Calculations on CaHg3Cd8S12 (P1) with HSEsol yield a V/N of 25 A^3/atom.
With HSE06+D3, we obtain for ZnInGaO4 (indium gallium zinc oxide) (R3m, #160) a V/N of 11 A^3/atom.